Relaxed structures from a DFT study of interstitial H in amorphous In-Sn-Zn oxide (In:Sn:Zn = 1:1:1)

They can include metastable forms and reference structures, such as a clean host or a free molecule. Learned potentials proposed many of the starting structures, and made any amorphous part.

A periodic cell (HIn20O90Sn20Zn20, charge +1), relaxed in HSE06:
151
Lattice="12.3574 0 0 0 12.3574 0 0 0 12.3574" pbc="T T T"
O 9.612 5.608 0.091
Zn 6.495 9.168 0.119
O 11.666 1.002 0.219
O 0.107 7.551 0.166
In 10.32 7.756 0.2
O 11.807 4.009 0.317
O 10.687 9.814 0.529
Zn 12.276 10.861 0.538
In 0.857 5.636 0.624
O 1.768 10.063 0.636
O 8.294 8.832 0.917
O 4.145 0.189 1.038
Zn 5.984 0.532 1.166
O 7.127 2.024 1.215
Sn 9.14 10.872 1.223
O 2.469 7.055 1.362
O 7.07 11.176 1.386
O 6.696 6.505 1.502
Sn 4.576 6.731 1.477
O 4.893 8.835 1.476
In 3.665 10.601 1.503
O 1.195 2.018 1.588
O 4.485 4.598 1.681
Zn 6.512 4.205 1.76
O 9.695 0.341 2.048
H 12.265 8.44 2.019
Zn 2.794 1.109 2.205
In 10.458 4.831 2.217
Sn 11.713 1.177 2.263
O 10.467 2.747 2.284
O 9.89 7.101 2.267
O 12.172 11.595 2.31
O 0.107 5.669 2.503
Sn 8.581 1.956 2.613
O 8.23 4.012 2.646
Sn 7.968 7.622 2.565
O 0.008 8.536 2.979
O 2.518 11.621 3.016
O 9.022 10.348 3.218
Zn 3.685 4.054 3.358
O 5.003 10.823 3.407
Sn 7.021 10.912 3.418
O 4.649 6.799 3.47
In 1.56 6.954 3.483
O 7.191 0.584 3.59
O 6.871 8.883 3.616
In 0.921 10.405 3.587
O 3.216 2.126 3.921
Zn 10.971 7.204 3.946
In 4.78 8.775 3.905
O 2.532 8.874 3.992
O 12.163 1.504 4.178
O 5.486 3.964 4.248
O 7.905 6.379 4.155
O 10.45 5.225 4.343
O 2.495 5.258 4.364
Zn 3.755 11.892 4.513
O 8.998 2.273 4.632
Zn 8.703 4.276 4.577
Zn 5.951 5.775 4.578
In 9.781 10.368 5.145
In 1.493 1.898 5.274
O 0.242 6.956 5.257
O 11.938 10.331 5.279
Zn 10.702 1.623 5.441
O 9.837 8.246 5.457
O 7.446 10.892 5.458
In 7.77 0.794 5.606
In 4.8 2.638 5.637
Zn 11.813 5.139 5.688
O 2.063 11.895 5.738
Zn 2.73 8.917 5.924
O 9.679 12.286 5.93
O 4.733 9.368 5.994
O 4.961 12.293 5.99
Sn 8.373 6.899 6.079
O 6.371 6.994 6.072
O 0.928 3.857 6.168
O 8.256 4.92 6.359
Sn 2.501 5.297 6.36
O 3.435 7.101 6.37
Zn 11.993 8.412 6.388
O 3.056 1.992 6.646
O 6.583 2.127 6.61
O 12.301 1.069 6.836
Sn 6.038 10.739 6.907
Sn 0.486 11.37 6.884
O 4.153 4.311 7.007
O 1.335 9.405 7.087
O 10.083 2.391 7.422
Sn 5.081 7.74 7.373
In 3.376 0.115 7.492
O 11.091 5.008 7.532
Zn 10.241 0.284 7.784
In 12.029 3.047 7.949
In 8.696 3.832 8.015
O 8.991 7.169 7.98
O 6.549 9.066 7.978
O 11.243 10.905 7.952
O 7.223 11.997 8.026
O 1.67 6.01 8.06
O 11.819 7.998 8.347
O 4.655 11.081 8.335
Zn 3.2 2.955 8.437
O 1.631 11.889 8.491
In 6.216 1.455 8.575
Zn 5.39 4.663 8.646
In 1.672 8.075 8.725
O 5.711 6.531 8.83
O 3.786 8.544 8.761
O 4.204 1.403 9.016
O 1.387 3.29 9.013
Sn 10.72 6.398 8.95
O 6.886 3.408 9.091
In 7.911 8.22 9.432
O 9.394 0.507 9.45
O 8.953 10.002 9.517
O 9.382 4.946 9.667
In 11.05 9.685 9.663
O 3.725 4.45 9.788
Sn 1.718 5.05 9.869
Sn 4.492 10.037 9.987
Sn 7.873 11.563 10.031
O 11.983 5.357 10.237
O 1.14 9.5 10.303
O 11.572 2.49 10.396
O 10.146 7.81 10.427
Sn 1.407 11.576 10.407
O 6.744 0.766 10.495
O 1.963 6.916 10.54
Zn 4.994 7.158 10.512
O 6.333 10.289 10.761
O 3.361 11.423 10.817
O 11.794 11.464 10.815
Sn 10.334 0.91 11.124
Zn 3.875 0.954 11.062
O 1.82 1.071 11.137
O 6.926 7.593 11.114
Sn 10.457 4.189 11.187
O 3.897 8.77 11.404
In 7.104 2.578 11.457
O 9.223 2.602 11.543
O 4.946 2.288 11.793
O 1.925 4.17 11.814
O 8.989 11.858 11.794
In 4.301 4.178 11.876
Sn 0.693 2.449 12.013
O 4.337 6.214 11.961
Sn 1.939 8.348 11.966
O 6.581 4.443 12.069
Zn 7.629 6.024 12.051

A periodic cell (HIn20O90Sn20Zn20, charge +1), relaxed in r2SCAN:
151
Lattice="12.3574 0 0 0 12.3574 0 0 0 12.3574" pbc="T T T"
O 9.606 5.628 0.085
O 0.118 7.53 0.071
Zn 6.518 9.185 0.134
O 11.682 1.048 0.195
In 10.347 7.748 0.184
O 11.804 4.043 0.3
O 10.743 9.84 0.382
In 0.875 5.647 0.645
O 1.836 10.04 0.661
O 8.359 8.79 0.9
O 4.177 0.19 1.023
Zn 6.011 0.52 1.144
O 7.124 2.031 1.178
Sn 9.191 10.865 1.166
O 7.085 11.119 1.322
O 2.482 7.065 1.362
Zn 12.352 10.005 1.369
O 6.732 6.47 1.498
Sn 4.604 6.732 1.468
O 4.955 8.818 1.481
In 3.698 10.595 1.539
O 1.222 2.043 1.607
Zn 6.504 4.191 1.736
O 4.487 4.6 1.664
O 9.715 0.313 2.028
In 10.428 4.853 2.106
Sn 11.732 1.131 2.235
Zn 2.845 1.157 2.179
O 10.476 2.737 2.217
O 9.95 7.079 2.326
O 0.047 5.729 2.5
O 12.189 11.58 2.53
Sn 8.601 1.949 2.55
O 8.251 4.037 2.595
Sn 8 7.59 2.564
O 0.136 8.798 2.97
O 2.594 11.714 3.04
O 9.068 10.302 3.173
Zn 3.674 4.152 3.356
In 1.498 7.103 3.419
O 5.036 10.785 3.406
Sn 7.053 10.87 3.366
O 7.165 0.552 3.512
O 4.714 6.76 3.467
O 6.917 8.838 3.649
Zn 11.078 7.724 3.777
O 3.216 2.219 3.906
In 1.058 10.549 3.894
In 4.814 8.733 3.95
O 2.628 8.911 4.048
O 12.091 1.7 4.158
H 11.016 3.679 4.151
O 5.528 3.954 4.196
O 8.019 6.312 4.153
O 10.629 4.552 4.347
O 2.454 5.365 4.318
Zn 3.835 11.923 4.5
O 8.948 2.249 4.583
Zn 8.574 4.219 4.561
Zn 5.994 5.742 4.574
In 1.463 1.99 5.237
O 0.059 7.037 5.168
In 9.753 10.417 5.155
O 9.821 8.286 5.413
O 11.875 10.351 5.388
O 7.46 10.889 5.423
Zn 10.675 1.626 5.487
In 7.704 0.804 5.551
In 4.778 2.628 5.589
Zn 11.843 5.268 5.738
O 2.021 11.76 5.707
O 9.639 12.336 5.923
O 6.367 7.013 6.017
Zn 2.758 8.978 5.986
O 4.753 9.398 6.018
O 4.976 12.333 5.983
Sn 8.371 6.94 6.076
O 0.941 3.921 6.158
O 8.287 4.936 6.335
Sn 2.524 5.329 6.326
O 3.465 7.13 6.349
Zn 11.935 8.473 6.409
O 3.027 1.962 6.62
O 6.586 2.187 6.589
O 0.012 1.118 6.799
Sn 6.065 10.746 6.906
O 4.172 4.309 6.963
Sn 0.432 11.414 6.972
O 1.316 9.413 7.104
O 10.077 2.369 7.384
Sn 5.101 7.747 7.379
In 3.341 0.101 7.501
O 11.059 5.018 7.512
Zn 10.043 0.216 7.813
O 11.119 10.906 7.919
In 12.018 3.027 7.964
In 8.693 3.818 7.995
O 1.645 6.048 8.015
O 8.986 7.204 7.967
O 6.59 9.064 7.962
O 7.254 12.026 7.98
O 4.693 11.127 8.347
Zn 3.203 2.967 8.399
O 11.796 8.033 8.352
In 6.196 1.46 8.543
Zn 5.394 4.661 8.635
O 1.627 11.865 8.55
In 1.644 8.111 8.73
O 3.784 8.574 8.747
O 5.739 6.528 8.828
Sn 10.701 6.421 8.937
O 4.181 1.418 9.002
O 1.404 3.301 8.987
O 6.881 3.407 9.098
O 9.245 0.648 9.446
In 7.927 8.244 9.464
O 8.94 10.051 9.517
O 3.73 4.474 9.745
O 9.347 4.967 9.655
In 11.038 9.736 9.713
Sn 1.713 5.074 9.834
Sn 4.472 10.066 9.995
Sn 7.832 11.591 10.051
O 11.979 5.381 10.209
O 11.569 2.532 10.332
O 10.088 7.819 10.415
O 1.044 9.537 10.351
O 6.63 0.748 10.5
O 2.009 6.942 10.494
Zn 4.997 7.176 10.501
Sn 1.328 11.609 10.518
O 11.684 11.67 10.519
O 6.33 10.279 10.762
O 3.325 11.435 10.836
Zn 3.889 0.948 11.055
Sn 10.372 0.902 11.068
O 1.842 1.117 11.139
O 6.91 7.606 11.136
Sn 10.452 4.187 11.152
In 7.104 2.584 11.407
O 3.914 8.774 11.404
O 9.228 2.607 11.554
O 4.935 2.299 11.788
O 1.936 4.2 11.796
In 4.287 4.188 11.848
O 8.979 11.888 11.777
O 4.328 6.229 11.943
Sn 0.704 2.477 12.026
O 6.577 4.453 12.043
Zn 7.624 6.029 12.028
Sn 1.958 8.345 11.955

A periodic cell (HIn20O90Sn20Zn20, charge +1), relaxed in HSE06:
151
Lattice="12.3574 0 0 0 12.3574 0 0 0 12.3574" pbc="T T T"
O 9.622 5.631 0.079
O 0.121 7.537 0.069
Zn 6.531 9.183 0.129
O 11.668 1.054 0.197
In 10.351 7.758 0.188
O 11.806 4.047 0.295
O 10.729 9.838 0.437
In 0.871 5.657 0.623
O 1.85 10.017 0.679
O 8.359 8.778 0.917
O 4.189 0.18 1.057
Zn 6.022 0.502 1.216
O 7.139 2.015 1.182
Sn 9.187 10.876 1.183
O 2.483 7.059 1.348
O 7.103 11.105 1.341
Zn 0.004 10.027 1.379
O 6.731 6.47 1.489
Sn 4.599 6.742 1.459
O 4.946 8.818 1.463
In 3.696 10.591 1.547
O 1.21 2.026 1.591
Zn 6.516 4.221 1.718
O 4.49 4.617 1.66
O 9.719 0.319 2.032
In 10.447 4.853 2.094
Zn 2.834 1.146 2.197
Sn 11.732 1.139 2.231
O 10.474 2.74 2.203
O 9.94 7.07 2.329
Sn 8.611 1.954 2.543
O 0.056 5.735 2.474
O 12.207 11.603 2.546
O 8.252 4.028 2.595
Sn 7.994 7.574 2.56
O 0.14 8.809 2.981
O 2.597 11.691 3.049
O 9.066 10.327 3.191
Zn 3.667 4.183 3.359
O 4.725 6.773 3.45
In 1.484 7.112 3.409
O 5.046 10.762 3.403
Sn 7.056 10.85 3.376
O 7.162 0.531 3.494
O 6.918 8.827 3.633
Zn 11.064 7.743 3.774
O 3.183 2.251 3.905
In 1.053 10.547 3.906
In 4.814 8.729 3.953
O 12.085 1.724 4.147
H 11.035 3.668 4.133
O 2.627 8.899 4.06
O 5.487 3.976 4.234
O 8.01 6.318 4.159
O 10.65 4.539 4.326
O 2.446 5.403 4.336
Zn 3.829 11.865 4.515
O 8.941 2.235 4.567
Zn 8.601 4.22 4.552
Zn 5.992 5.76 4.579
In 1.448 2.022 5.227
O 0.036 7.047 5.158
In 9.746 10.421 5.165
O 9.787 8.297 5.417
O 11.862 10.35 5.397
O 7.443 10.892 5.43
In 7.691 0.796 5.519
Zn 10.669 1.607 5.479
In 4.742 2.637 5.59
Zn 11.838 5.276 5.73
O 2.012 11.708 5.706
O 9.613 12.333 5.933
O 6.384 7.003 6.046
Zn 2.768 8.962 5.996
O 4.772 9.378 6.019
O 4.955 12.282 5.995
Sn 8.375 6.939 6.08
O 0.948 3.936 6.156
O 8.334 4.943 6.33
Sn 2.524 5.344 6.335
O 3.485 7.121 6.369
Zn 11.95 8.472 6.419
O 3.008 1.928 6.6
O 6.534 2.129 6.551
O 0.003 1.109 6.78
Sn 6.06 10.742 6.919
O 4.126 4.285 6.975
Sn 0.438 11.41 6.964
O 1.32 9.4 7.115
O 10.089 2.394 7.396
Sn 5.11 7.752 7.388
In 3.348 0.089 7.496
O 11.08 5.04 7.52
Zn 10.068 0.232 7.812
In 12.02 3.051 7.941
O 11.142 10.918 7.927
In 8.712 3.845 8.001
O 1.659 6.056 8.023
O 8.994 7.197 7.972
O 6.593 9.063 7.967
O 7.231 12.011 8.008
O 4.676 11.103 8.345
Zn 3.178 2.952 8.391
O 11.799 8.035 8.365
In 6.207 1.466 8.532
O 1.626 11.875 8.533
Zn 5.377 4.657 8.635
In 1.654 8.114 8.745
O 5.715 6.521 8.822
O 3.794 8.576 8.756
Sn 10.713 6.429 8.95
O 4.193 1.418 8.974
O 1.385 3.318 8.973
O 6.889 3.412 9.037
O 9.268 0.62 9.454
In 7.944 8.255 9.451
O 8.94 10.056 9.532
O 9.374 4.969 9.656
In 11.036 9.745 9.7
O 3.714 4.462 9.756
Sn 1.713 5.074 9.834
Sn 4.467 10.073 10.002
Sn 7.833 11.596 10.055
O 11.982 5.379 10.208
O 11.573 2.531 10.356
O 10.108 7.834 10.419
O 1.065 9.546 10.352
O 6.658 0.771 10.479
O 1.998 6.938 10.504
Zn 4.998 7.188 10.496
Sn 1.327 11.616 10.49
O 11.693 11.655 10.539
O 6.319 10.3 10.764
O 3.314 11.444 10.821
Zn 3.878 0.966 11.034
Sn 10.37 0.899 11.074
O 1.822 1.115 11.131
O 6.929 7.613 11.108
Sn 10.459 4.183 11.153
In 7.102 2.566 11.435
O 3.901 8.776 11.391
O 9.227 2.608 11.527
O 4.926 2.311 11.776
O 1.919 4.198 11.79
O 8.983 11.883 11.783
In 4.288 4.194 11.85
O 4.358 6.226 11.943
Sn 0.692 2.473 12.022
O 6.592 4.442 12.031
Zn 7.626 6.031 12.012
Sn 1.958 8.349 11.954

A periodic cell (HIn20O90Sn20Zn20, charge +1), relaxed in r2SCAN:
151
Lattice="12.3574 0 0 0 12.3574 0 0 0 12.3574" pbc="T T T"
O 9.533 5.622 0.061
In 10.294 7.706 0.138
Zn 6.501 9.172 0.062
O 11.658 1.066 0.22
O 0.081 7.505 0.208
O 11.829 4.014 0.311
O 10.743 9.789 0.425
In 0.819 5.614 0.626
O 8.322 8.823 0.842
O 1.799 9.955 0.792
O 4.165 0.215 0.991
Zn 6.01 0.535 1.07
O 7.146 2.037 1.15
Sn 9.2 10.864 1.153
O 7.114 11.18 1.32
O 6.695 6.506 1.401
Sn 4.593 6.749 1.425
O 2.447 6.986 1.389
O 4.936 8.838 1.466
Zn 12.302 9.848 1.497
In 3.688 10.625 1.506
O 1.206 2.057 1.64
Zn 6.538 4.229 1.607
O 4.55 4.604 1.655
O 9.732 0.34 2.024
Zn 2.845 1.175 2.166
O 9.911 7.077 2.234
Sn 11.718 1.123 2.256
O 10.452 2.819 2.335
Sn 7.951 7.633 2.481
O 12.156 11.524 2.548
Sn 8.586 1.93 2.569
In 10.092 4.894 2.586
O 0.11 5.509 2.648
O 8.114 3.992 2.694
O 2.594 11.752 3.029
H 0.533 4.765 3.108
O 0.119 8.617 3.123
O 9.083 10.322 3.161
Zn 3.764 4.11 3.323
O 4.608 6.832 3.436
O 5.048 10.86 3.365
Sn 7.072 10.914 3.351
O 7.176 0.586 3.534
In 1.674 7.149 3.506
O 6.903 8.89 3.58
Zn 11.006 7.576 3.836
O 3.28 2.221 3.921
In 4.823 8.819 3.894
In 1.079 10.581 3.916
O 7.866 6.319 3.991
O 2.654 9.006 4.072
O 12.094 1.595 4.181
O 2.486 5.258 4.218
O 5.665 4.034 4.333
Zn 3.849 11.979 4.478
O 8.881 2.281 4.619
O 10.404 5.756 4.601
Zn 5.909 5.951 4.584
Zn 7.684 3.885 4.679
In 9.81 10.402 5.144
In 1.442 1.943 5.269
O 9.938 8.307 5.406
O 11.942 10.293 5.418
O 7.461 10.888 5.414
Zn 10.631 1.723 5.452
O 0.707 6.863 5.517
In 7.715 0.747 5.598
In 4.708 2.684 5.632
O 1.994 11.815 5.692
Zn 11.808 5.245 5.78
Sn 8.65 6.692 5.853
O 9.682 12.334 5.88
O 6.578 7.045 6.032
Zn 2.822 8.934 6.029
O 4.805 9.358 5.993
O 4.955 12.295 5.999
O 0.89 3.903 6.114
O 8.19 4.785 6.292
Sn 2.375 5.443 6.255
O 3.572 7.096 6.286
Zn 12.104 8.403 6.377
O 6.542 2.177 6.534
O 2.995 1.937 6.636
O 12.353 1.105 6.843
O 4.05 4.335 6.939
Sn 6.056 10.722 6.898
Sn 0.446 11.405 6.987
O 1.416 9.441 7.164
Sn 5.215 7.688 7.332
O 10.062 2.346 7.376
In 3.342 0.087 7.513
O 11.07 4.935 7.565
Zn 10.094 0.245 7.78
O 9.073 7.074 7.844
O 11.124 10.904 7.913
O 7.237 12.03 7.947
In 12.01 2.969 8.015
In 8.722 3.834 8.011
O 6.564 9.088 8.02
O 1.705 6.051 8.082
O 11.844 8.01 8.336
O 4.649 11.063 8.331
Zn 3.189 2.988 8.371
In 6.192 1.456 8.522
Zn 5.373 4.631 8.567
O 1.621 11.881 8.568
O 5.832 6.463 8.787
In 1.679 8.096 8.775
O 3.871 8.434 8.802
Sn 10.741 6.391 8.933
O 4.179 1.425 8.993
O 1.405 3.287 9.009
O 6.881 3.387 9.07
In 7.97 8.137 9.32
O 9.261 0.601 9.426
O 8.918 9.998 9.494
O 3.744 4.476 9.744
O 9.356 4.957 9.677
In 11.026 9.726 9.677
Sn 1.723 5.056 9.857
Sn 4.467 10.028 9.996
Sn 7.836 11.556 10.028
O 11.561 2.515 10.333
O 11.986 5.375 10.257
Zn 4.98 7.144 10.418
O 10.103 7.803 10.369
O 1.041 9.521 10.394
O 6.651 0.733 10.471
Sn 1.321 11.6 10.525
O 11.681 11.651 10.533
O 1.949 6.923 10.566
O 6.288 10.334 10.795
O 3.316 11.415 10.839
Zn 3.888 0.937 11.046
O 6.906 7.628 11.032
Sn 10.374 0.889 11.056
O 1.839 1.097 11.177
Sn 10.432 4.192 11.216
In 7.116 2.574 11.361
O 3.867 8.786 11.436
O 9.229 2.582 11.554
O 4.951 2.287 11.775
O 1.964 4.182 11.821
In 4.3 4.182 11.82
O 9 11.857 11.755
Zn 7.614 6.048 11.91
O 4.323 6.233 11.906
Sn 0.699 2.47 12.033
O 6.582 4.456 11.964
Sn 1.932 8.334 11.996

A periodic cell (HIn20O90Sn20Zn20, charge +1), relaxed in HSE06:
151
Lattice="12.3574 0 0 0 12.3574 0 0 0 12.3574" pbc="T T T"
Zn 6.515 9.167 0.05
In 10.297 7.703 0.132
O 11.636 1.083 0.227
O 0.083 7.498 0.2
O 11.821 4.021 0.296
O 10.726 9.777 0.472
In 0.808 5.613 0.621
O 1.809 9.933 0.808
O 8.323 8.809 0.856
O 4.171 0.197 1.019
Zn 6.015 0.517 1.12
O 7.162 2.014 1.154
Sn 9.198 10.87 1.164
O 7.131 11.166 1.334
O 6.69 6.503 1.391
Sn 4.586 6.761 1.416
O 2.448 6.986 1.38
O 4.928 8.837 1.452
Zn 12.309 9.869 1.503
In 3.683 10.615 1.519
O 1.192 2.038 1.626
Zn 6.548 4.271 1.602
O 4.548 4.623 1.651
O 9.739 0.344 2.03
Zn 2.833 1.161 2.184
O 9.895 7.032 2.223
Sn 11.717 1.128 2.257
O 10.443 2.822 2.347
Sn 7.946 7.611 2.469
Sn 8.587 1.924 2.57
O 0.14 5.511 2.644
O 12.174 11.541 2.563
O 8.11 3.978 2.707
In 10.081 4.875 2.663
O 2.598 11.73 3.041
H 0.572 4.78 3.108
O 0.12 8.621 3.137
O 9.084 10.346 3.173
Zn 3.764 4.136 3.324
O 4.631 6.844 3.418
O 5.059 10.837 3.365
Sn 7.077 10.894 3.356
O 7.181 0.562 3.521
In 1.671 7.161 3.502
O 6.91 8.878 3.559
Zn 10.986 7.582 3.82
O 3.258 2.253 3.924
In 4.832 8.813 3.898
In 1.076 10.577 3.929
O 7.872 6.324 3.995
O 2.659 8.999 4.081
O 12.095 1.613 4.176
O 2.5 5.298 4.231
O 5.653 4.039 4.36
Zn 3.846 11.924 4.494
O 8.867 2.258 4.613
O 10.416 5.758 4.606
Zn 5.914 5.959 4.582
Zn 7.664 3.859 4.699
In 9.811 10.397 5.144
In 1.431 1.97 5.269
O 9.901 8.307 5.384
O 11.937 10.288 5.431
O 7.441 10.886 5.417
Zn 10.625 1.7 5.452
O 0.722 6.877 5.522
In 7.702 0.727 5.576
In 4.681 2.689 5.631
O 1.983 11.784 5.692
Zn 11.826 5.274 5.792
Sn 8.639 6.7 5.856
O 9.661 12.318 5.891
O 6.586 7.036 6.045
Zn 2.834 8.92 6.036
O 4.823 9.343 5.994
O 4.94 12.253 6.013
O 0.908 3.919 6.104
O 8.219 4.789 6.285
Sn 2.38 5.457 6.26
O 3.591 7.089 6.306
Zn 12.139 8.412 6.395
O 6.508 2.131 6.501
O 2.986 1.906 6.619
O 12.343 1.104 6.835
O 4.017 4.314 6.939
Sn 6.052 10.715 6.909
Sn 0.453 11.409 6.983
O 1.434 9.441 7.18
Sn 5.226 7.691 7.337
O 10.067 2.365 7.384
In 3.352 0.077 7.515
O 11.1 4.956 7.569
Zn 10.11 0.251 7.781
O 9.083 7.082 7.843
O 11.152 10.915 7.925
In 12 2.987 8.008
In 8.72 3.843 8.007
O 6.578 9.082 8.008
O 7.217 12.019 7.966
O 1.726 6.061 8.089
O 11.854 8.011 8.344
O 4.637 11.042 8.332
Zn 3.159 2.974 8.361
In 6.199 1.46 8.512
Zn 5.35 4.625 8.568
O 1.621 11.895 8.556
O 5.804 6.451 8.773
In 1.692 8.1 8.789
O 3.889 8.441 8.815
Sn 10.749 6.399 8.934
O 4.189 1.427 8.969
O 1.383 3.307 8.995
O 6.879 3.387 9.023
In 7.991 8.161 9.308
O 9.28 0.579 9.433
O 8.921 10.013 9.502
O 9.383 4.948 9.649
In 11.028 9.735 9.667
O 3.724 4.46 9.754
Sn 1.718 5.06 9.857
Sn 4.46 10.04 10.008
Sn 7.84 11.566 10.032
O 11.986 5.378 10.247
O 11.559 2.514 10.346
Zn 4.97 7.158 10.403
O 10.124 7.827 10.36
O 1.056 9.531 10.397
O 6.675 0.753 10.455
Sn 1.317 11.608 10.502
O 1.946 6.924 10.571
O 11.687 11.643 10.553
O 6.282 10.349 10.788
O 3.303 11.43 10.821
Zn 3.869 0.959 11.031
O 6.914 7.638 10.996
Sn 10.37 0.893 11.061
O 1.813 1.098 11.173
Sn 10.43 4.198 11.205
In 7.11 2.558 11.391
O 3.849 8.798 11.43
O 9.225 2.591 11.523
O 4.939 2.297 11.774
O 1.943 4.184 11.818
In 4.3 4.19 11.821
O 9.005 11.856 11.762
Zn 7.604 6.049 11.875
O 4.348 6.235 11.903
Sn 0.68 2.472 12.032
O 6.587 4.444 11.958
Sn 1.929 8.334 11.997
O 9.525 5.656 12.342

A periodic cell (HIn20O90Sn20Zn20, charge +1), relaxed in r2SCAN:
151
Lattice="12.3574 0 0 0 12.3574 0 0 0 12.3574" pbc="T T T"
O 9.626 5.606 0.065
O 0.092 7.454 0.101
In 10.32 7.696 0.117
O 11.679 1.05 0.235
O 11.83 3.977 0.32
Zn 6.415 9.512 0.299
O 10.723 9.776 0.416
O 1.738 10.029 0.713
In 0.794 5.577 0.769
O 8.239 8.88 0.784
O 4.135 0.241 1.042
Zn 5.949 0.62 1.176
O 7.154 2.05 1.199
Sn 9.186 10.863 1.156
O 2.474 7.013 1.333
O 7.061 11.22 1.337
O 6.726 6.541 1.355
Sn 4.621 6.79 1.381
O 4.872 8.913 1.458
Zn 12.273 9.897 1.492
In 3.595 10.667 1.539
O 1.215 2.043 1.661
Zn 6.571 4.245 1.659
O 4.571 4.635 1.651
O 9.725 0.33 2.024
Zn 2.854 1.209 2.222
O 9.862 7.146 2.193
Sn 11.736 1.115 2.274
O 10.5 2.785 2.361
In 10.284 4.896 2.545
Sn 7.938 7.673 2.461
Sn 8.625 1.95 2.577
O 12.322 5.727 2.644
O 12.13 11.521 2.572
O 8.216 4.034 2.672
O 0.117 8.678 3.106
O 9.043 10.315 3.146
O 2.551 11.77 3.07
Zn 3.779 4.155 3.317
O 4.682 6.85 3.388
O 5.013 10.88 3.394
Sn 7.039 10.937 3.383
O 7.169 0.598 3.547
In 1.572 7.074 3.488
O 6.858 8.916 3.549
Zn 11.034 7.532 3.743
O 3.299 2.265 3.923
In 4.782 8.827 3.894
In 1.062 10.556 3.931
O 7.84 6.371 3.988
O 2.63 8.961 4.056
O 12.123 1.54 4.209
O 2.568 5.31 4.248
O 5.712 4.042 4.315
Zn 3.817 11.953 4.538
O 8.903 2.275 4.622
Zn 7.753 3.928 4.63
O 10.37 5.768 4.625
Zn 5.922 5.971 4.595
In 9.825 10.408 5.103
In 1.466 1.994 5.258
O 9.992 8.319 5.38
O 11.935 10.341 5.426
O 7.468 10.887 5.428
Zn 10.654 1.692 5.461
O 0.709 6.859 5.537
In 7.73 0.759 5.603
In 4.739 2.706 5.621
Zn 11.831 5.227 5.729
O 2.056 11.762 5.734
Sn 8.711 6.663 5.806
O 9.685 12.32 5.894
Zn 2.806 8.912 6.011
O 4.816 9.355 6.013
O 4.978 12.281 6.033
O 0.92 3.911 6.117
O 6.605 6.987 6.104
O 8.21 4.769 6.284
Sn 2.384 5.457 6.262
O 3.584 7.101 6.309
Zn 12.038 8.403 6.33
O 3.032 1.918 6.617
O 6.552 2.167 6.554
O 0.055 1.108 6.85
Sn 6.069 10.723 6.915
O 4.061 4.325 6.954
Sn 0.474 11.41 6.999
O 1.384 9.43 7.124
Sn 5.226 7.692 7.339
O 10.071 2.307 7.376
In 3.364 0.077 7.538
O 11.104 4.902 7.54
Zn 10.074 0.203 7.805
O 9.138 7.051 7.788
O 11.168 10.918 7.949
In 12.017 2.945 8.006
In 8.727 3.8 7.994
O 6.587 9.077 8.041
O 7.266 12.018 7.971
O 1.718 6.028 8.104
Zn 3.181 2.991 8.342
O 11.838 7.987 8.301
O 4.711 11.089 8.394
In 6.195 1.444 8.528
Zn 5.366 4.588 8.574
O 1.658 11.842 8.6
In 1.617 8.094 8.718
O 3.804 8.503 8.755
Sn 10.768 6.355 8.905
O 5.558 6.454 8.877
O 4.181 1.448 9.004
O 1.411 3.251 9.011
O 6.881 3.383 9.075
In 8.164 8.251 9.205
O 9.262 0.621 9.453
O 9.009 10.084 9.483
O 9.401 4.916 9.656
In 11.113 9.734 9.708
O 3.718 4.496 9.786
Sn 1.679 5.011 9.883
Sn 4.49 10.001 10.026
Sn 7.844 11.566 10.048
H 6.518 6.802 10.143
Zn 4.148 6.993 10.2
O 11.575 2.506 10.337
O 12.005 5.373 10.25
O 10.157 7.821 10.338
O 1.008 9.498 10.365
O 6.621 0.705 10.486
O 2.087 6.91 10.523
Sn 1.356 11.586 10.563
O 11.716 11.656 10.57
O 7.176 7.275 10.713
O 6.34 10.222 10.811
O 3.357 11.407 10.879
Zn 3.899 0.952 11.036
Sn 10.397 0.882 11.074
O 1.862 1.094 11.19
Sn 10.46 4.16 11.207
In 7.132 2.526 11.4
O 3.786 8.758 11.414
O 9.245 2.563 11.583
O 4.96 2.277 11.812
In 4.342 4.19 11.848
O 8.99 11.866 11.772
O 1.96 4.198 11.86
O 4.566 6.238 11.865
O 6.635 4.397 12.016
Zn 7.715 5.944 11.989
Sn 1.872 8.335 12.005
Sn 0.725 2.458 12.066
